otherwise clean Si0.5Ge0.5(001)-(2×1) strained to the Si lattice constant (−2.0%), reaction BCl* → B* + Cl* (decomposition of an adsorbed fragment; the group's Cl moves to a surface Si atom that is two bonds from its site) bridging the two atoms of one dimer (Si and Si), 2.36 nm² slab cell | r2SCAN+rVV10 (remark: one random arrangement of the alloy) | product-state bond length of the newly formed Cl–Si bond 2.09 Å